Within PBE0-D3(BJ)/SMD//B3LYP-D4 with no outer waters, the aqueous conversion of [Co(C6H15NO3)(H2O)2]²⁺ (distorted octahedral, quartet, ligand bound by 3 alcohol OH and 1 amine N, protonated at coordinated alcohol O ×3) to [Co(C6H15NO3)(H2O)3]²⁺ (octahedral, quartet, ligand bound by 2 alcohol OH and 1 amine N, protonated at alcohol O and coordinated alcohol O ×2) (balanced by liquid water; ligand, in any protonation state: triethanolamine) (remark: not checked against measurements) is found to have a standard Gibbs energy change at 25 °C of 10.0 kJ/mol. the aqueous conversion of [La(C2O4)(OH)(H2O)5] (distorted dodecahedral, singlet, ligand bound by 2 carboxyl O) to [La(C2O4)(OH)(H2O)4] (pentagonal bipyramidal, singlet, ligand bound by 2 carboxyl O) (balanced by liquid water; ligand, in any protonation state: oxalate) was studied in LC-ωPBE-D3(BJ)/SMD//B3LYP-D4 with no outer waters (remark: not checked against measurements), where its standard Gibbs energy change at 25 °C equals -9.1 kJ/mol. Within PBE0-D3(BJ)/SMD//B3LYP-D4 with no outer waters, the aqueous conversion of [Mn(C2H5O7P2)(H2O)4]⁻ (octahedral, sextet, ligand bound by 2 phosphoryl O, protonated at alcohol O and phosphoryl O) to [Mn(C2H5O7P2)(H2O)2]⁻ (square pyramidal, sextet, ligand bound by 3 phosphoryl O, protonated at alcohol O and phosphoryl O) (balanced by liquid water; ligand, in any protonation state: 1-hydroxyethane-1,1-diphosphonate) (remark: not checked against measurements) is found to have a standard Gibbs energy change at 25 °C of 10.5 kJ/mol. the aqueous conversion of [Mn(C2H8N2)(OH)(H2O)3]⁺ (octahedral, sextet, ligand bound by 2 amine N) to [Mn(C2H8N2)(OH)(H2O)4]⁺ (octahedral, sextet, ligand bound by 1 amine N) (balanced by liquid water; ligand, in any protonation state: ethylenediamine) was studied in ωB97M-V/SMD//B3LYP-D4 with 12 explicit outer waters and a learned potential's vibrations (remark: not checked against measurements; unsure by about 10 kJ/mol), where its standard Gibbs energy change at 25 °C equals 21.0 kJ/mol. the aqueous conversion of [Pb(C4H3O6)(H2O)]⁻ (distorted seesaw, singlet, ligand bound by 1 alcohol O, 1 alcohol OH and 1 carboxyl O, protonated at coordinated alcohol O) to [Pb(C4H3O6)]⁻ (trigonal pyramidal, singlet, ligand bound by 1 alcohol O and 2 carboxyl O, protonated at alcohol O) (balanced by liquid water; ligand, in any protonation state: L-tartrate) was studied in ωB97M-V/SMD//B3LYP-D4 with no outer waters (remark: not checked against measurements), where its standard Gibbs energy change at 25 °C equals -13.9 kJ/mol. Within PBE0-D3(BJ)/SMD//B3LYP-D4 with no outer waters, the aqueous conversion of [Hg(C2H3N3)2(H2O)3]²⁺ (distorted square pyramidal, singlet, ligand bound by 2 ring N, protonated at ring N ×2) to [Hg(C2H3N3)2(H2O)2]²⁺ (seesaw, singlet, ligand bound by 2 ring N, protonated at ring N ×2) (balanced by liquid water; ligand, in any protonation state: 1,2,4-triazole) (remark: not checked against measurements; a structure keeps a stray imaginary mode) is found to have a standard Gibbs energy change at 25 °C of -13.6 kJ/mol. the aqueous conversion of [Sr(NO3)(OH)(H2O)6] (distorted dodecahedral, singlet, ligand bound by 1 O) to [Sr(NO3)(OH)(H2O)4] (capped octahedral, singlet, ligand bound by 2 O) (balanced by liquid water; ligand, in any protonation state: nitrate) was studied in LC-ωPBE-D3(BJ)/SMD//B3LYP-D4 with no outer waters (remark: not checked against measurements), where its standard Gibbs energy change at 25 °C equals -18.8 kJ/mol. Within r²SCAN-D4/SMD//B3LYP-D4 with no outer waters, the aqueous conversion of [Mn(C4H3O6)(H2O)3]⁻ (octahedral, sextet, ligand bound by 1 alcohol O and 2 carboxyl O, protonated at alcohol O) to [Mn(C4H4O6)(OH)(H2O)2]⁻ (octahedral, sextet, ligand bound by 2 alcohol OH and 1 carboxyl O, protonated at coordinated alcohol O ×2) (balanced by liquid water; ligand, in any protonation state: L-tartrate) (remark: not checked against measurements) is found to have a standard Gibbs energy change at 25 °C of 7.2 kJ/mol. the aqueous conversion of [Y(SO4)(OH)(H2O)6] (dodecahedral, singlet, ligand bound by 1 sulfuryl O) to [Y(SO4)(OH)(H2O)4] (pentagonal bipyramidal, singlet, ligand bound by 2 sulfuryl O) (balanced by liquid water; ligand, in any protonation state: sulfate) was studied in ωB97M-V/SMD//B3LYP-D4 with no outer waters (remark: not checked against measurements), where its standard Gibbs energy change at 25 °C equals -1.1 kJ/mol. the aqueous conversion of [Hg(NO3)2(H2O)4] (distorted octahedral, singlet, ligand bound by 2 O) to [Hg(NO3)2(H2O)2] (seesaw, singlet, ligand bound by 2 O) (balanced by liquid water; ligand, in any protonation state: nitrate) was studied in LC-ωPBE-D3(BJ)/SMD//B3LYP-D4 with no outer waters (remark: not checked against measurements), where its standard Gibbs energy change at 25 °C equals -24.3 kJ/mol. Within ωB97M-V/SMD//B3LYP-D4 with no outer waters, the aqueous conversion of [Y(C2O4)(OH)(H2O)5] (dodecahedral, singlet, ligand bound by 2 carboxyl O) to [Y(C2O4)(OH)(H2O)3] (trigonal prismatic, singlet, ligand bound by 2 carboxyl O) (balanced by liquid water; ligand, in any protonation state: oxalate) (remark: not checked against measurements) is found to have a standard Gibbs energy change at 25 °C of 8.0 kJ/mol. the aqueous conversion of [Co(C2H2N3)(C2H3N3)(H2O)4]⁺ (octahedral, quartet, ligand bound by 2 ring N, protonated at ring N) to [Co(C2H3N3)2(OH)(H2O)]⁺ (tetrahedral, quartet, ligand bound by 2 ring N, protonated at ring N ×2) (balanced by liquid water; ligand, in any protonation state: 1,2,4-triazole) was studied in PBE0-D3(BJ)/SMD//B3LYP-D4 with no outer waters (remark: not checked against measurements), where its standard Gibbs energy change at 25 °C equals 11.0 kJ/mol.